Simulation summary

r²SCAN predicts that rhombohedral LaMnPt2 (R-3m) has an average net Bader charge per La atom of 1.66 e, an average net Bader charge per Mn atom of 0.85 e and an average net Bader charge per Pt atom of -1.26 e.